Calculated properties

Crystal	Symmetry	Case	Theory	Result
Ta₂Nb	-	(101̄0) thin film, roughly 12 Å in thickness, a {211} face of the cubic parent, outermost tantalum substituted with chromium	DFT-PBEsol	density of states within about 0.2 eV of the Fermi level 1.308 states/eV per atom; spin polarisation near the Fermi level -1.83 %; largest spin moment on one atom 2.301 μB
Ni₆Zn₂Ge	P6̄2m, no. 189	(101̄0) surface, 5.9 Å thick film	DFT-HSE06	density of states within about 0.2 eV of the Fermi level 0.476 states/eV per atom